Simulation summary

1. tetragonal FePt7Si2 in #139: PBEsol density of states within about 0.2 eV of the Fermi energy 0.526 states/eV per atom, spin polarization P close to the Fermi level -32.49 %, largest single-site spin moment (m_max) 3.309 Bohr magnetons, magnetocrystalline anisotropy energy (positive for an easy axis) -0.180 meV/atom, volumetric magnetocrystalline anisotropy Kmc (positive for easy axis, negative for easy plane) -1.934 MJ/m³, orbital magnetic moment of the most magnetic element 0.016 Bohr magnetons